Simulation summary

Compound; Symmetry; Functional; Remark; Result; lab value
CsK2MoS4; Fmm2; r²SCAN+rVV10; -; "mean Bader basin volume (Cs) 36.8 Å³; mean Bader basin volume (K) 22.3 Å³; mean Bader basin volume (Mo) 15.5 Å³; mean Bader basin volume (S) 36.7 Å³"; -
Li4GeV2SiO10; P-4m2; r²SCAN+U; -; "energy above hull 3 meV/atom; density 3.50 g/cm³"; -
ordered BaTe0.8S0.2; Immm; r²SCAN+rVV10; -; "shear modulus 19.8 GPa; Young's modulus 49.7 GPa; Poisson ratio 0.26; density 4.98 g/cm³; hydrostatic bulk modulus 34.2 GPa; universal anisotropy index 1.4"; -
KNaMgO2; C2/c; r²SCAN shifted to the HSE06 gap; -; "refractive index at long wavelengths 1.62; electronic permittivity 2.63; refractive index at 589 nm 1.65; birefringence at long wavelengths 0.011; birefringence at 589 nm 0.010; Abbe number 31"; -
LaNiGaN; P4/nmm; r²SCAN; -; "unscreened plasma energy of free electrons 3.83 eV; least unscreened plasma energy over polarisations 3.19 eV; lowest plasmon 11.14 eV; sunlight absorbed by an opaque piece 58 %; daylight through a 10 nm film 45 %; width of hyperbolic range 0.00 eV"; -
C6H4N3NaO3S; P21/c; r²SCAN+rVV10; -; "bulk over shear modulus 2.03; longitudinal sound speed 3.56 km/s; transverse sound speed 1.94 km/s; mean sound speed 2.17 km/s; Debye temperature 284 K; minimum lattice thermal conductivity 0.80 W/(m K)"; -
MgPd14Au; Amm2; r²SCAN; -; states at Fermi level with spin-orbit coupling 1.17 per eV per atom; -
Sr2AlTaO6; P4/mmm; r²SCAN shifted to the HSE06 gap; -; "refractive index at long wavelengths 1.99; electronic permittivity 3.95; refractive index at 589 nm 2.03; birefringence at long wavelengths 0.063; birefringence at 589 nm 0.071; onset of direct absorption at 1 per μm 4.78 eV"; -
Rh2In2Ga; Immm; r²SCAN; -; "plasma frequency 5.98 eV; rms Fermi velocity 8.11 ×10⁵ m/s; resistivity times mean free path 11.6 ×10⁻¹⁶ Ω m²; lowest plasma frequency 4.62 eV; highest plasma frequency 7.17 eV; resistivity times mean free path along best axis 8.07 ×10⁻¹⁶ Ω m²"; -
yttrium dialuminide (YAl2); Fd-3m; r²SCAN; metallic, and in good metals electrons carry most of the heat; "electronic thermal conductivity by Wiedemann Franz at 300 K (PBEsol) 21 W/(m K); bulk over shear modulus 1.25; longitudinal sound speed 6.72 km/s; transverse sound speed 4.18 km/s; mean sound speed 4.61 km/s; Debye temperature 504 K; minimum lattice thermal conductivity 1.1 W/(m K)"; Debye temperature 473 K (MgCu2 type, calorimetric, specific heat)
AlSnSe; R-3m; HSE06; -; calculated band gap with spin-orbit coupling 0.00 eV; -
Ba3Al2N4; C2/c; r²SCAN; -; elastic constant (C46) 10.2 GPa; -
Sc3CoSn2; Pnma; r²SCAN; -; sizes of spin moments (with spin-orbit coupling, Co) 1.21 μB; -
MgHf4SnC2; P-6m2; r²SCAN; -; "shear modulus 77.5 GPa; Young's modulus 192 GPa; Poisson ratio 0.24; density 10.3 g/cm³; hydrostatic bulk modulus 122 GPa; universal anisotropy index 0.37"; -
Rb2MnCl5; I4mm; r²SCAN + SOC; -; "magnetic anisotropy constant 0.18 MJ/m³; magnetic anisotropy energy 0.26 meV per magnetic atom; spin magnetisation 0.20 T"; -
Na3Cr(BO3)(PO4); P21/m; r²SCAN+U; -; largest spin moment within a sphere 2.44 μB; -